Calculated properties

crystal; case; method; remark; per-cell infrared absorption intensity summed over x and y in the surface plane [km/mol]
2×1-reconstructed (100) face of silicon with one hydrogen atom chemisorbed on every dimer atom; "band of the Si-Si stretch of Si bonded to C, two O and Si (mixed with the motion of the slab's own bonds; one mode per cell) at the reacting site after the step Si-H* + Si(nPr)(OMe)3 → Si-Si(nPr)(OMe)2* + MeOH, 1.2 nm² supercell"; PBEsol; "not checked against measurements; the product may have lower forms; rough, from few k-points"; 16